DFT results

crystal, symmetry, system, method, energy relative to the unstrained structure [meV atom⁻¹], average in-plane stress (tensile positive) [GPa]
Al2Mo2TaW3, C2, (001) in-plane biaxial strain of -1.5%, EAM (force field), 11.39, -7.344